Formula  Symmetry  Theory  Result
C2H7NS  Cc, #9  r²SCAN + spin-orbit coupling  r2SCAN band gap with spin-orbit coupling 4.02 eV
Pu3NiTl2O12  C2/m, #12  r²SCAN shifted to the HSE06 gap  principal refractive index at 589 nm (14° from a) 2.51; refractive index along the b axis at 589 nm 2.62; refractive index n for 589 nm light polarised at 44° to the c axis 2.94
C10H8N2O3S  P-1, #2  r²SCAN+rVV10  ⟨V_Bader⟩(C) 9.9 Å^3; ⟨V_Bader⟩(H) 5.2 Å^3; ⟨V_Bader⟩(O) 17.5 Å^3; ⟨V_Bader⟩(N) 13.9 Å^3; ⟨V_Bader⟩(S) 5.0 Å^3
FeV4Ti  C2/m, #12  r2SCAN  largest on-site spin moment (sphere-integrated) 1.86 μB
SnGaCa2  P21/m, #11  r2SCAN  CIELAB lightness L* 74; color coordinate a* 1; CIELAB b* 1; chroma in the CIE L*a*b* colour space 1
DyCrO3  Pnma  r²SCAN+U  bulk modulus 211 GPa
Fe13O15  P-1, #2  r²SCAN+U shifted to the HSE06 gap  calculated offset of the absorption onset above the band gap 0.07 eV; threshold energy for direct absorption of 10 per micrometer 2.08 eV; photovoltaic efficiency limit of a 0.5 μm film from direct optical transitions 19.5 %
C13H10FNO  P-1, #2  r²SCAN + spin-orbit coupling  r2SCAN band gap with spin-orbit coupling 3.29 eV